First-principles data

compound; method; remark; electron barrier from the lower sheet into the upper [eV]
Ca(OH)2/BiBrTe bilayer; r2SCAN+rVV10 with HSE06 band edges; -; 3.45
PtSe2/Mo0.75W0.25Te2 bilayer; r2SCAN+rVV10 with HSE06 band edges; -; -0.286
YOI on GaGeTe; r2SCAN+rVV10 with HSE06 band edges; -; 1.28
Mo0.25W0.75S2/HfSe2 bilayer; r2SCAN+rVV10 with HSE06 band edges; -; 0.819
ZrSeS/ZrS2 bilayer; r2SCAN+rVV10 with HSE06 band edges; -; 0.139
SnO/In2Se3-tet bilayer; r2SCAN+rVV10 with HSE06 band edges; -; 1.81
SnS on Mo0.5W0.5S2; r2SCAN+rVV10 with HSE06 band edges; -; 0.932
GeSe/SnS2 bilayer; r2SCAN+rVV10 with HSE06 band edges; unreliable, as it has next to no gap; 1.30